{"formula": "Y2Nb2Ge2C", "sg": "No. 139", "xc": "r²SCAN", "net moment [μB/atom]": 0.04}
{"formula": "LiIn2TiCl6", "sg": "No. 2", "xc": "r2SCAN+U", "net moment [μB/atom]": 0.00}